Computed values

HSE06+D3(BJ) run on vacancy on a Mo site near the interface of amorphous HfO2 on monolayer MoS2, depth 3.1 Å in the MoS2 monolayer from interface 2, 6 S neighbours (remark: one site in one model; a metastable level; the carrier is trapped on other atoms nearby; not converged with the cell's size; this method missed its lab check; includes rebonding) finished: vertical trap level above E_V of monolayer MoS2 for charge +1 to 0 = 1.65 eV, relaxation energy after the vertical transition from charge +1 to 0 = 0.39 eV, vertical trap level above E_V of monolayer MoS2 for charge 0 to +1 = 0.11 eV, relaxation energy after the vertical transition from charge 0 to +1 = 1.16 eV, ΔQ between the relaxed geometries of charge states +1 and 0 = 13.6 amu^½ Å